Computed values

PBE0-D3(BJ)//ωB97X-D3(BJ) predicts that the initial complex formed by InF₃ and Si₂Cl₆ en route to In(SiCl₃)F₂ and SiCl₃F via gas-phase silylation (multiplicity = 1) (remark: not checked against measurements) has an enthalpy relative to the separated reactants at 298 K of -48.5 kJ mol⁻¹.
PBE0-D3(BJ)//ωB97X-D3(BJ) gives the complex of AlH(CH₃)Br with BBr₂CH₃ formed when AlH(CH₃)₂ and BBr₃ exchange ligands in the gas phase (multiplicity = 1) (remark: not checked against measurements) an enthalpy relative to the separated reactants at 298 K of -242.6 kJ mol⁻¹.
ωB97M-V//ωB97X-D3(BJ) gives an intermediate of the gas-phase ligand exchange Ta(N(CH3)2)5 + AlH(CH3)2 → TaH(N(CH3)2)4 + Al(N(CH3)2)(CH3)2 (2S+1 = 1, both reactant-side and product-side bonds present) (remark: not checked against measurements) an enthalpy relative to the separated reactants at 298 K of -151.9 kJ mol⁻¹.
PW6B95-D3(BJ)//ωB97X-D3(BJ) predicts that the complex of WH₃Cl₃ with AlH₂Cl formed when WH₂Cl₄ and AlH₃ exchange ligands in the gas phase (multiplicity = 1) (remark: not checked against measurements) has an enthalpy relative to the separated reactants at 298 K of -231.6 kJ mol⁻¹.
ωB97M-V//ωB97X-D3(BJ) gives an intermediate in the gas-phase ligand metathesis Sc(CH₃)Br₂ + Al(CH₃)₃ → Sc(CH₃)₂Br + Al(CH₃)₂Br (2S+1 = 1, both reactant-side and product-side bonds present) (remark: not checked against measurements) an enthalpy relative to the separated reactants at 298 K of -136.0 kJ mol⁻¹.
PBE0-D3(BJ)//ωB97X-D3(BJ) predicts that the product complex of the gas-phase ligand exchange Sn(CH3)4 + AlCl3 → Sn(CH3)3Cl + Al(CH3)Cl2 (singlet) (remark: not checked against measurements) has an enthalpy relative to the separated reactants at 298 K of -71.9 kJ mol⁻¹.
PBE0-D3(BJ)//ωB97X-D3(BJ) gives the reactant complex of the gas-phase ligand exchange PtH2(CH3)Cp + BH3 → PtH3Cp + BH2CH3 (multiplicity = 1) (remark: not checked against measurements) an enthalpy relative to the separated reactants at 298 K of -51.4 kJ mol⁻¹.
r²SCAN-D4//ωB97X-D3(BJ) gives the reactant complex of the gas-phase ligand exchange Ni(acac)2 + Al(CH3)3 → Ni(acac)(CH3) + Al(acac)(CH3)2 (triplet; acac: acetylacetonate) (remark: not checked against measurements; a ground state's spin is unsure) an enthalpy relative to the separated reactants at 298 K of -114.5 kJ mol⁻¹.
ωB97M-V//ωB97X-D3(BJ) gives the product complex of the gas-phase protonolysis PtF₆ + (CH₃)₂NNH₂ → Pt(CH₃N(CH₃)NH)F₅ + HF (triplet electronic state) (remark: not checked against measurements; strong spin-orbit coupling is left out) an enthalpy relative to the separated reactants at 298 K of -409.3 kJ mol⁻¹.
r²SCAN-D4//ωB97X-D3(BJ) gives the reactant complex of the gas-phase protolysis Ru(Me-amd)2(CO)2 + N2H4 → Ru(Me-amd)(NH2NH)(CO)2 + HMe-amd (singlet; HMe-amd: N,N'-dimethylacetamidine, Me-amd: N,N'-dimethylacetamidinate) (remark: not checked against measurements) an enthalpy relative to the separated reactants at 298 K of -35.9 kJ mol⁻¹.
r²SCAN-D4//ωB97X-D3(BJ) gives the reactant complex of the gas-phase reaction Si(OCH3)3(CH2CH2CH3) + SiCl(OSiH3)3 → SiCl(OCH3)2(CH2CH2CH3) + Si(OCH3)(OSiH3)3 (singlet; second reactant: a molecular model of a chloride; surface modeled: silica) (remark: not checked against measurements) an enthalpy relative to the separated reactants at 298 K of -34.4 kJ mol⁻¹.
PW6B95-D3(BJ)//ωB97X-D3(BJ) predicts that the reactant complex of the gas-phase abstraction Ti(N(CH3)2)3Cp + OH → Ti(CH3NCH2)(N(CH3)2)2Cp + H2O (2S+1 = 2) (remark: not checked against measurements) has an enthalpy relative to the separated reactants at 298 K of -166.6 kJ mol⁻¹.
PBE0-D3(BJ)//ωB97X-D3(BJ) predicts that the pre-reaction complex for the gas-phase abstraction reaction Hf(CH₃O)₄ + Cl → Hf(CH₃O)₃(HCHO) + HCl (2S+1 = 2) (remark: not checked against measurements) has an enthalpy relative to the separated reactants at 298 K of -92.8 kJ mol⁻¹.
ωB97M-V//ωB97X-D3(BJ) gives an intermediate in the gas-phase ligand metathesis Ta(CH₃)₂Cl₃ + Al(CH₃)₃ → Ta(CH₃)₃Cl₂ + Al(CH₃)₂Cl (2S+1 = 1, both reactant-side and product-side bonds present) (remark: not checked against measurements) an enthalpy relative to the separated reactants at 298 K of -39.4 kJ mol⁻¹.
r²SCAN-D4//ωB97X-D3(BJ) gives the reactant complex (RC) of Hf(N(CH₃)₂)4 + N₂H₄ → Hf(N(CH₃)₂)3(NH₂NH) + HN(CH₃)₂, a gas-phase protolysis (multiplicity = 1) (remark: not checked against measurements) an enthalpy relative to the separated reactants at 298 K of -54.8 kJ mol⁻¹.
PW6B95-D3(BJ)//ωB97X-D3(BJ) predicts that an intermediate of the gas-phase ligand exchange RhCl3 + Ga(CH3)3 → Rh(CH3)Cl2 + Ga(CH3)2Cl (singlet, with both the old and the new bonds) (remark: not checked against measurements; a ground state's spin is unsure) has an enthalpy relative to the separated reactants at 298 K of -135.8 kJ mol⁻¹.